Computed values

Compound & System & Method & Remark & Isotropic ²⁷Al hyperfine coupling a [MHz] & Axial ²⁷Al hyperfine coupling b (A∥ = a + 2b) [MHz] \\
\hline
wurtzite AlN & Ni atom occupying an Al lattice site, charge -1, spin 1, about Cs symmetry, nucleus: Al with 4 N at 1.84 to 1.91 Å, 3.09 Å from the atom with the most spin, mean of 2 alike & PBEsol on HSE06 geometries & the isotropic part lacks core polarization & 6.81 & 0.75 \\